Crystal  Symmetry  Method  Formation energy [eV/atom]
Ca2Ir3Zn14  R-3m  r2SCAN  -0.33
In$_{3}$Pa  Pm$\bar{3}$m  r2SCAN  -0.25
Fe8H  I-4m2  r2SCAN  0.01
CsNaTe$_{2}$  I4/mcm  r²SCAN+rVV10  -0.85